Q: What does rev-vdW-DF2 give for C in a subsurface interstitial site of stepped Rh(211) (1.4 C atoms/nm², most stable site up to 2.15 Å deep)?
A: The height of C relative to the top atomic plane of the clean surface is -2.04 Å, the shortest C–Rh distance is 1.97 Å and the q<sub>Bader</sub>(C) is -0.50 e.